Computed values

1. wurtzite AlN, complex formed by an Al vacancy and a S atom occupying a N lattice site, charge-state-specific ground-state geometry: r2SCAN (remark: not checked against measurements) lowest principal elastic dipole moment at charge -2 and EF = Ev (positive sign: defect expands the lattice) 0.7 eV, intermediate principal value of the elastic dipole tensor (positive = expansive) for charge state -2, Fermi level at the VBM 23.2 eV, maximum principal elastic dipole, charge -2, EF − E_VBM = 0 (positive for expansion) 25.3 eV
2. zinc-blende InP [F-43m], P on In's site next to Si on In's site, in its lowest form at each charge: HSE06 lowest principal elastic dipole moment at charge +2 and EF = Ev (positive sign: defect expands the lattice) -14.2 eV, intermediate principal value of the elastic dipole tensor (positive = expansive) for charge state +2, Fermi level at the VBM -13.5 eV, maximum principal elastic dipole, charge +2, EF − E_VBM = 0 (positive for expansion) -3.9 eV
3. Cu2O [#224], complex formed by a Zn atom occupying a Cu lattice site and a Zn atom occupying a Cu lattice site, charge-state-specific ground-state geometry: HSE06 (remark: the pair may not be bound; not checked against measurements) lowest principal elastic dipole moment at charge +2 and EF = Ev (positive sign: defect expands the lattice) 2.8 eV, intermediate principal value of the elastic dipole tensor (positive = expansive) for charge state +2, Fermi level at the VBM 2.8 eV, maximum principal elastic dipole, charge +2, EF − E_VBM = 0 (positive for expansion) 3.8 eV
4. 4H-SiC [P63mc], Ge on Si's site next to O on C's site, in its lowest form at each charge: HSE06 (remark: not checked against measurements) lowest principal elastic dipole moment at charge 0 (positive sign: defect expands the lattice) -5.2 eV, middle principal value of the elastic dipole tensor Pij at q = 0 (positive = expands the crystal) 7.0 eV, maximum eigenvalue of the elastic dipole tensor Pij for q = 0 (positive = expansive) 20.2 eV
5. cubic BAs [F-43m], C on As's site next to a vacancy of B, in its lowest form at each charge: HSE06 (remark: not checked against measurements) lowest principal elastic dipole moment at charge -2 and EF = Ev (positive sign: defect expands the lattice) -20.9 eV, intermediate principal value of the elastic dipole tensor (positive = expansive) for charge state -2, Fermi level at the VBM -10.2 eV, maximum principal elastic dipole, charge -2, EF − E_VBM = 0 (positive for expansion) -3.3 eV
6. Si2N2O [Cmc21], N on O's site next to O on N's site, in its lowest form at each charge: DD-r2SCAN (remark: not checked against measurements) lowest principal elastic dipole moment at charge 0 (positive sign: defect expands the lattice) -3.4 eV, middle principal value of the elastic dipole tensor Pij at q = 0 (positive = expands the crystal) -2.8 eV, maximum eigenvalue of the elastic dipole tensor Pij for q = 0 (positive = expansive) 6.2 eV
7. cubic Y2O3, complex formed by an Y vacancy and a Hf atom occupying an Y lattice site, most stable configuration on the diffusion path: PBEsol (remark: a rival form or path lies close; not checked against measurements) lowest principal elastic dipole moment at charge -2 and EF = Ev (positive sign: defect expands the lattice) -3.1 eV, intermediate principal value of the elastic dipole tensor (positive = expansive) for charge state -2, Fermi level at the VBM 0.8 eV, maximum principal elastic dipole, charge -2, EF − E_VBM = 0 (positive for expansion) 8.7 eV
8. rhombohedral LaAlO3, Ca atom occupying a La lattice site, charge-state-specific ground-state geometry: r2SCAN (remark: rough, as the host's stress is far from linear; not checked against measurements) lowest principal elastic dipole moment at charge -1 and EF = Ev (positive sign: defect expands the lattice) -2.9 eV, intermediate principal value of the elastic dipole tensor (positive = expansive) for charge state -1, Fermi level at the VBM -2.9 eV, maximum principal elastic dipole, charge -1, EF − E_VBM = 0 (positive for expansion) -2.4 eV
9. monoclinic ZrO2 [P21/c], F on O's site next to Ti on Zr's site, in its lowest form at each charge: HSE06 (remark: the supercell may bias an open shell's anisotropy; not checked against measurements) lowest principal elastic dipole moment at charge -1 and EF = Ev (positive sign: defect expands the lattice) -2.8 eV, intermediate principal value of the elastic dipole tensor (positive = expansive) for charge state -1, Fermi level at the VBM -0.5 eV, maximum principal elastic dipole, charge -1, EF − E_VBM = 0 (positive for expansion) 4.2 eV
10. B3 AlAs, complex formed by a Te atom occupying an As lattice site and a Si atom occupying an Al lattice site, charge-state-specific ground-state geometry: HSE06 (remark: not checked against measurements) lowest principal elastic dipole moment at charge 0 (positive sign: defect expands the lattice) 2.0 eV, middle principal value of the elastic dipole tensor Pij at q = 0 (positive = expands the crystal) 2.0 eV, maximum eigenvalue of the elastic dipole tensor Pij for q = 0 (positive = expansive) 6.5 eV
11. wurtzite GaN [P63mc], B on Ga's site next to Fe on Ga's site, in its lowest form at each charge: r2SCAN (remark: not checked against measurements) lowest principal elastic dipole moment at charge -1 and EF = Ev (positive sign: defect expands the lattice) -15.5 eV, intermediate principal value of the elastic dipole tensor (positive = expansive) for charge state -1, Fermi level at the VBM -11.3 eV, maximum principal elastic dipole, charge -1, EF − E_VBM = 0 (positive for expansion) -10.5 eV
12. diamond cubic Si [#227], complex formed by H in an interstitial position and a substitutional Pt dopant, charge-state-specific ground-state geometry: r2SCAN lowest principal elastic dipole moment at charge 0 (positive sign: defect expands the lattice) -5.4 eV, middle principal value of the elastic dipole tensor Pij at q = 0 (positive = expands the crystal) 3.6 eV, maximum eigenvalue of the elastic dipole tensor Pij for q = 0 (positive = expansive) 4.3 eV
13. corundum (Al2O3), complex formed by H in an interstitial position and a La atom occupying an Al lattice site, charge-state-specific ground-state geometry: r2SCAN (remark: not checked against measurements) lowest principal elastic dipole moment at charge +1 and EF = Ev (positive sign: defect expands the lattice) 29.6 eV, intermediate principal value of the elastic dipole tensor (positive = expansive) for charge state +1, Fermi level at the VBM 34.7 eV, maximum principal elastic dipole, charge +1, EF − E_VBM = 0 (positive for expansion) 38.2 eV
14. hexagonal La2O3, Br in an interstitial position, most stable configuration on the diffusion path: r2SCAN (remark: not checked against measurements) lowest principal elastic dipole moment at charge -1 and EF = Ev (positive sign: defect expands the lattice) 27.4 eV, intermediate principal value of the elastic dipole tensor (positive = expansive) for charge state -1, Fermi level at the VBM 29.4 eV, maximum principal elastic dipole, charge -1, EF − E_VBM = 0 (positive for expansion) 33.9 eV
15. BN [F-43m], interstitial Cr, in the lowest form on its migration path: PBEsol (remark: not checked against measurements) lowest principal elastic dipole moment at charge +2 and EF = Ev (positive sign: defect expands the lattice) 22.4 eV, intermediate principal value of the elastic dipole tensor (positive = expansive) for charge state +2, Fermi level at the VBM 34.7 eV, maximum principal elastic dipole, charge +2, EF − E_VBM = 0 (positive for expansion) 63.9 eV
16. β-Si3N4 [#176], complex formed by a Ge atom occupying a Si lattice site and a C atom occupying a N lattice site, charge-state-specific ground-state geometry: r2SCAN (remark: not checked against measurements) lowest principal elastic dipole moment at charge +1 and EF = Ev (positive sign: defect expands the lattice) -6.3 eV, intermediate principal value of the elastic dipole tensor (positive = expansive) for charge state +1, Fermi level at the VBM 14.3 eV, maximum principal elastic dipole, charge +1, EF − E_VBM = 0 (positive for expansion) 15.7 eV
17. ferroelectric orthorhombic HfO2, complex formed by an Y atom occupying a Hf lattice site and a F atom occupying an O lattice site, charge-state-specific ground-state geometry: r2SCAN (remark: the supercell may bias an open shell's anisotropy; not checked against measurements) lowest principal elastic dipole moment at charge +1 and EF = Ev (positive sign: defect expands the lattice) 6.7 eV, intermediate principal value of the elastic dipole tensor (positive = expansive) for charge state +1, Fermi level at the VBM 9.0 eV, maximum principal elastic dipole, charge +1, EF − E_VBM = 0 (positive for expansion) 15.4 eV
18. bixbyite Sc2O3, complex formed by a Mg atom occupying a Sc lattice site and a Mg atom occupying a Sc lattice site, charge-state-specific ground-state geometry: HSE06 (remark: not checked against measurements) lowest principal elastic dipole moment at charge 0 (positive sign: defect expands the lattice) -8.8 eV, middle principal value of the elastic dipole tensor Pij at q = 0 (positive = expands the crystal) -1.0 eV, maximum eigenvalue of the elastic dipole tensor Pij for q = 0 (positive = expansive) 3.3 eV
19. alpha-quartz GeO2 [P3121], F on O's site next to F on O's site, in its lowest form at each charge: HSE06 (remark: the pair may not be bound; not checked against measurements) lowest principal elastic dipole moment at charge +2 and EF = Ev (positive sign: defect expands the lattice) -2.8 eV, intermediate principal value of the elastic dipole tensor (positive = expansive) for charge state +2, Fermi level at the VBM -0.3 eV, maximum principal elastic dipole, charge +2, EF − E_VBM = 0 (positive for expansion) 1.9 eV
20. MgO [Fm-3m], Ti on Mg's site next to a vacancy of Mg, in its lowest form at each charge: DD-r2SCAN (remark: the supercell may bias an open shell's anisotropy; not checked against measurements) lowest principal elastic dipole moment at charge -2 and EF = Ev (positive sign: defect expands the lattice) 7.7 eV, intermediate principal value of the elastic dipole tensor (positive = expansive) for charge state -2, Fermi level at the VBM 9.1 eV, maximum principal elastic dipole, charge -2, EF − E_VBM = 0 (positive for expansion) 11.0 eV
21. quartz (SiO2) [#154], complex formed by a Mg atom occupying a Si lattice site and a Mg atom occupying a Si lattice site, charge-state-specific ground-state geometry: HSE06 (remark: not checked against measurements) lowest principal elastic dipole moment at charge -2 and EF = Ev (positive sign: defect expands the lattice) -5.2 eV, intermediate principal value of the elastic dipole tensor (positive = expansive) for charge state -2, Fermi level at the VBM 6.1 eV, maximum principal elastic dipole, charge -2, EF − E_VBM = 0 (positive for expansion) 16.6 eV
22. cubic ZnSe, complex formed by an In atom occupying a Zn lattice site and a Cl atom occupying a Se lattice site, charge-state-specific ground-state geometry: HSE06 (remark: the pair may not be bound; not checked against measurements) lowest principal elastic dipole moment at charge +2 and EF = Ev (positive sign: defect expands the lattice) 8.4 eV, intermediate principal value of the elastic dipole tensor (positive = expansive) for charge state +2, Fermi level at the VBM 9.3 eV, maximum principal elastic dipole, charge +2, EF − E_VBM = 0 (positive for expansion) 9.3 eV
23. zinc-blende GaAs, complex formed by H in an interstitial position and antisite Ga on the As sublattice, charge-state-specific ground-state geometry: DD-r2SCAN (remark: the spin is unsure) lowest principal elastic dipole moment at charge +1 and EF = Ev (positive sign: defect expands the lattice) -0.1 eV, intermediate principal value of the elastic dipole tensor (positive = expansive) for charge state +1, Fermi level at the VBM 9.5 eV, maximum principal elastic dipole, charge +1, EF − E_VBM = 0 (positive for expansion) 11.0 eV
24. rutile SnO2 [P42/mnm], N on O's site next to Zn on Sn's site, in its lowest form at each charge: r2SCAN (remark: the supercell may bias an open shell's anisotropy; not checked against measurements) lowest principal elastic dipole moment at charge +2 and EF = Ev (positive sign: defect expands the lattice) -1.1 eV, intermediate principal value of the elastic dipole tensor (positive = expansive) for charge state +2, Fermi level at the VBM 8.4 eV, maximum principal elastic dipole, charge +2, EF − E_VBM = 0 (positive for expansion) 14.1 eV
25. bixbyite In2O3 [#206], complex formed by interstitial O and a Ga atom occupying an In lattice site, charge-state-specific ground-state geometry: DD-r2SCAN (remark: not checked against measurements) lowest principal elastic dipole moment at charge 0 (positive sign: defect expands the lattice) -4.0 eV, middle principal value of the elastic dipole tensor Pij at q = 0 (positive = expands the crystal) -0.9 eV, maximum eigenvalue of the elastic dipole tensor Pij for q = 0 (positive = expansive) 3.0 eV
26. ZrSiO4 [#141], complex formed by H in an interstitial position and an Al atom occupying a Si lattice site, charge-state-specific ground-state geometry: r2SCAN (remark: the pair may not be bound; not checked against measurements) lowest principal elastic dipole moment at charge -2 and EF = Ev (positive sign: defect expands the lattice) 6.4 eV, intermediate principal value of the elastic dipole tensor (positive = expansive) for charge state -2, Fermi level at the VBM 10.2 eV, maximum principal elastic dipole, charge -2, EF − E_VBM = 0 (positive for expansion) 26.8 eV
27. CuAu-I ordered InGaAs2 [P-4m2], Be on Ga's site next to interstitial H, an ordered alloy, in its lowest form at each charge: r2SCAN (remark: not checked against measurements) lowest principal elastic dipole moment at charge 0 (positive sign: defect expands the lattice) -2.0 eV, middle principal value of the elastic dipole tensor Pij at q = 0 (positive = expands the crystal) -1.2 eV, maximum eigenvalue of the elastic dipole tensor Pij for q = 0 (positive = expansive) 2.8 eV
28. wurtzite BeO, complex formed by an O vacancy and a F atom occupying an O lattice site, charge-state-specific ground-state geometry: r2SCAN (remark: not checked against measurements) lowest principal elastic dipole moment at charge 0 (positive sign: defect expands the lattice) -3.1 eV, middle principal value of the elastic dipole tensor Pij at q = 0 (positive = expands the crystal) 0.1 eV, maximum eigenvalue of the elastic dipole tensor Pij for q = 0 (positive = expansive) 10.2 eV
29. α-Ge, substitutional Os dopant, charge-state-specific ground-state geometry: HSE06 lowest principal elastic dipole moment at charge -1 and EF = Ev (positive sign: defect expands the lattice) -3.1 eV, intermediate principal value of the elastic dipole tensor (positive = expansive) for charge state -1, Fermi level at the VBM -2.6 eV, maximum principal elastic dipole, charge -1, EF − E_VBM = 0 (positive for expansion) 3.3 eV
30. HfZrO4 [#7], complex formed by a W atom occupying a Hf lattice site and a C atom occupying an O lattice site, chemically ordered alloy, most stable configuration at every charge state: r2SCAN (remark: not checked against measurements) lowest principal elastic dipole moment at charge 0 (positive sign: defect expands the lattice) -3.8 eV, middle principal value of the elastic dipole tensor Pij at q = 0 (positive = expands the crystal) -0.4 eV, maximum eigenvalue of the elastic dipole tensor Pij for q = 0 (positive = expansive) 4.2 eV